Simulation summary

At the SCAN level, ordered In₀.₂₅Sc₀.₂₅Al₀.₅N [#119] (remark: doubtful: it includes the strain energy of another functional's geometry) shows an energy of formation of -1.08 eV per atom. According to GGA-PBEsol, Ti₁₃Fe₃ [#38] has a volume of 14.9 Å³ per atom. At the GGA-PBEsol level, ZrRuSb [#157] shows a volume of 18.7 Å³ per atom. According to PBE0, SnPb₅O₈ [#2] has an onset of strong absorption (10 per μm) of 4.460 eV, a reflectance at 589 nm of 14.33 %, a refractive index at 589 nm of 2.218, an extinction coefficient at 589 nm of 0.000, a refractive index at 193 nm of 2.441 and an extinction coefficient at 193 nm of 1.606.